{"compound": "amorphous SiO₂ surface with an OH density of 4.1 nm⁻²", "system": "etch step (*O)3Si(OH) + HF(g) → (*O)2SiF(OH) + *OH (HF breaking the Si-O back bond, with a neighbouring group of the surface as the proton's relay), at a site where one Si atom starts bonded to O at 1.59, O at 1.61, O at 1.64, O at 1.65 Å, 1.45 nm² cell", "method": "r2SCAN+rVV10", "remark": "one patch of a glass that a learned potential made; one site of one small amorphous model; the surface is metastable, as it has a lower form", "Si-F distance at the transition state (a bond that the reaction forms) [Å]": 1.73, "O-H distance at the transition state (a bond that the reaction forms, shorter of two) [Å]": 0.99, "O-H distance at the transition state (a bond that the reaction forms, longer of two) [Å]": 1.55, "F-H distance at the transition state (a bond that the reaction breaks) [Å]": 1.76, "O-H distance at the transition state (a bond that the reaction breaks) [Å]": 1.05, "Si-O distance at the transition state (a bond that the reaction breaks) [Å]": 1.79}
{"compound": "Si(100)-(2×1):F with one F on each dimer atom", "system": "etch step (*Ge)2(*GeF)SiF + HF(g) → (*Ge)2SiF2 + *GeHF (HF breaking the Si-Ge dimer bond; Ge in place of three of the site's Si neighbours), 1.18 nm² cell", "method": "r2SCAN+rVV10", "Si-F distance at the transition state (a bond that the reaction forms) [Å]": 1.94, "Ge-H distance at the transition state (a bond that the reaction forms) [Å]": 2.14, "F-H distance at the transition state (a bond that the reaction breaks) [Å]": 1.00, "Si-Ge distance at the transition state (a bond that the reaction breaks) [Å]": 2.99, "lower bound on the transition state's imaginary frequency [cm-1]": 316}